Na2CoSnO4 in P2/m was studied in DFT-r2SCAN, where its magnetic moment equals 0.4 μB/atom.